Calculated properties

a-HfO2 with an Al3Tl metal gate | r²SCAN with HSE06 band edges (remark: a learned potential made the glass; doubtful) | hole barrier 4.53 eV
a-AlLuO3 on top of GaN | r²SCAN with hybrid band edges (remark: a learned potential made the glass) | hole barrier 1.33 eV
a-HfO2 with a PtSi3 metal gate | r²SCAN with HSE06 band edges (remark: a learned potential made the glass; doubtful) | hole barrier 4.07 eV
a-BLaO3 on top of GaN | r²SCAN with hybrid band edges (remark: a learned potential made the glass) | hole barrier 1.21 eV
a-Ta2Ti2O9 on top of GaN | r²SCAN with hybrid band edges (remark: a learned potential made the glass) | hole barrier 1.06 eV
a-ZrO2 with a Pt3Ir metal gate | r²SCAN with HSE06 band edges (remark: a learned potential made the glass; doubtful) | hole barrier 2.86 eV
Fm-3m Au(100) on Pnma CsPbBr3(010) | r²SCAN+rVV10 with HSE06 band edges (remark: this method failed a lab check: a barrier's change between two metals on one substrate) | hole barrier 0.787 eV
a-Al2O3 with an Au3Ru metal gate | r²SCAN with HSE06 band edges (remark: a learned potential made the glass; doubtful) | hole barrier 3.44 eV
Hf on amorphous Al2O3 | r²SCAN with HSE06 band edges (remark: a learned potential made the glass; doubtful) | hole barrier 4.83 eV
amorphous ScTaO4 on GaN | r²SCAN with hybrid band edges (remark: a learned potential made the glass) | hole barrier 1.01 eV
a-AlO1.09N0.27 on top of 4H-SiC | r²SCAN with hybrid band edges (remark: a learned potential made the glass) | hole barrier 2.19 eV
Pt3Al on amorphous Al2O3 | r²SCAN with HSE06 band edges (remark: a learned potential made the glass; doubtful) | hole barrier 3.37 eV
a-HfSiO4 with an Y metal gate | r²SCAN with HSE06 band edges (remark: a learned potential made the glass; doubtful) | hole barrier 5.11 eV
a-SiO2 with an IrMn metal gate | r²SCAN with HSE06 band edges (remark: a learned potential made the glass; doubtful) | hole barrier 4.59 eV
amorphous La0.6Al0.4O1.09N0.27 on 4H-SiC | r²SCAN with hybrid band edges (remark: a learned potential made the glass) | hole barrier 0.856 eV
a-SiO2 with a Pt3Sb metal gate | r²SCAN with HSE06 band edges (remark: a learned potential made the glass; doubtful) | hole barrier 4.48 eV
a-ZrO2 with an Y3Au metal gate | r²SCAN with HSE06 band edges (remark: a learned potential made the glass; doubtful) | hole barrier 4.31 eV
a-Mg2Y2O5 on top of GaN | r²SCAN with hybrid band edges (remark: a learned potential made the glass) | hole barrier 1.29 eV
a-HfO2 with a PtSr metal gate | r²SCAN with HSE06 band edges (remark: a learned potential made the glass; doubtful) | hole barrier 4.43 eV
BiOCl monolayer on a Pb (111) electrode | r²SCAN+rVV10 with HSE06 band edges (remark: this method failed a lab check: a barrier's change between two contacts, against spectra) | hole barrier 3.86 eV
a-PYO4 on top of 4H-SiC | r²SCAN with hybrid band edges (remark: a learned potential made the glass) | hole barrier 2.39 eV
La3Pt on amorphous ZrO2 | r²SCAN with HSE06 band edges (remark: a learned potential made the glass; doubtful) | hole barrier 4.37 eV
Bi2Se3 monolayer on a VS2 electrode | r²SCAN+rVV10 with HSE06 band edges (remark: this method failed a lab check: a barrier's change between two contacts, against spectra) | hole barrier 0.827 eV
AgPt on amorphous Al2O3 | r²SCAN with HSE06 band edges (remark: a learned potential made the glass; doubtful) | hole barrier 4.01 eV
W on amorphous ZrO2 | r²SCAN with HSE06 band edges (remark: a learned potential made the glass; doubtful) | hole barrier 3.86 eV
IrPd on amorphous HfO2 | r²SCAN with HSE06 band edges (remark: a learned potential made the glass; doubtful) | hole barrier 3.13 eV
a-HfO2 with an Y3Au metal gate | r²SCAN with HSE06 band edges (remark: a learned potential made the glass; doubtful) | hole barrier 4.64 eV
a-HfO2 with an IrW metal gate | r²SCAN with HSE06 band edges (remark: a learned potential made the glass; doubtful) | hole barrier 3.62 eV
amorphous Al1O0.6N0.6 on 4H-SiC | r²SCAN with hybrid band edges (remark: a learned potential made the glass) | hole barrier 1.22 eV
amorphous Si0.8Ti0.2O2 on GaN | r²SCAN with hybrid band edges (remark: a learned potential made the glass) | hole barrier 2.39 eV
a-LaYO3 on top of 4H-SiC | r²SCAN with hybrid band edges (remark: a learned potential made the glass) | hole barrier 2.29 eV
Ir3La on amorphous ZrO2 | r²SCAN with HSE06 band edges (remark: a learned potential made the glass; doubtful) | hole barrier 4.07 eV